First-principles data

formula & symmetry & system & method & remark & result \\
\hline
Sn4GeTe5 & #12 & point defect O_i^0, 30 atoms per supercell & r2SCAN & - & calculated largest eigenvalue gap in the neighborhood of the Fermi level 0.362 eV; calculated occupied-unoccupied gap 0.000 eV \\
PdTl2Br4Cl2 & I4/mmm & - & PET-MAD-S 1.6 (machine-learned potential) & - & elastic-constant Debye temperature TD 131.6 K \\
MoW5Ta4 & #123 & point defect Zr_Ta (site 1 of 2), substituted fraction x = 1/16 & SG4 & - & average DOS within approximately ±0.4 eV of the Fermi level 0.637 states/eV per atom \\
In8N3As5 & #119 & point defect Se_As (site 1 of 2), substituted fraction x = 1/10 & HSE06 & - & average DOS within approximately ±0.4 eV of the Fermi level 0.074 states/eV per atom \\
SnSi7 & #11 & point defect F_i^0, supercell size: 32 atoms, chemical potential limit: Si-rich & r2SCAN & - & formation energy -2.28 eV \\
Ag2ZnMgCs2S4 & #21 & - & WC & doubtful & electron effective mass m* 0.41 m₀ \\
Al2MgGeN4 & #6 & point defect S_N (next to 1 Al, 1 Ge and 2 Mg), substituted fraction x = 1/16 & optB88-vdW & - & calculated largest eigenvalue gap in the neighborhood of the Fermi level 1.175 eV; calculated occupied-unoccupied gap 0.000 eV \\
In2NiPd & #225 & - & MACE-MPA-0 (machine-learned potential) & - & bulk modulus K 116 GPa \\